Computed values

Task: estimate the r²SCAN result for Hf2N4TiZr in No. 12 (under biaxial strain of +3% in the (100) plane).
Answer: longest distance from Ti to its first shell of neighbours 2.272 Å and strain normal to the (100) plane -2.175 %

Task: estimate the GGA-PBEsol result for zircon-type ScVO4 in I41/amd (-1.2% uniaxial strain along [001]).
Answer: median energy of the optical transitions 6.360 eV, energy relative to the unstrained cell 1.399 meV/atom and uniaxial stress, positive in tension -3.071 GPa

Q: What does r²SCAN give for Cd6PbS3Se4 in No. 160?
A: The calculated smallest direct gap is 0.613 eV.

Q: What does SOGGA11 give for Zr3GeP in Cmcm?
A: The volume is 21 Å³/atom.

Task: estimate the GGA-PBEsol result for Ag2SiO3 in P212121 (+1.5% biaxial strain in the (001) plane).
Answer: electron effective mass 0.58 m_e

Task: estimate the GGA-PBEsol result for Al2Ga5P3Sb4 in No. 160.
Answer: volume 25 Å³/atom

Task: estimate the LDA result for Al5Co2Ta in No. 139.
Answer: calculated band gap 0.0 eV

Task: estimate the r²SCAN result for Al4GaInP2Sb4 in No. 8.
Answer: formation energy -0.3 eV/atom